Calculated properties

Rb3MnCr2Cl9 (space group P-3m1) / hybrid DFT (HSE06) / sizes of the largest moments within atomic spheres (Mn): 4.48 μB / sizes of the largest moments within atomic spheres (Cr): 3.52 μB